Computed values

When the reaction O-H* + O-MoCl4* → (O)2MoCl3* + HCl (later ligand exchange; following O-H* + MoCl5 → O-MoCl4* + HCl; the grafted Mo is bonded to one O and one OH of the surface) on OH-covered a-SiO$_{2}$ with 4.1 OH nm⁻² (1.45 nm² cell) is calculated with r2SCAN+rVV10 (remark: one patch of a glass that a learned potential made), the Bader charge of the reacting Mo atom at the transition state is 2.38 e and the Bader charge of the reacting Cl atom at the transition state is -0.49 e.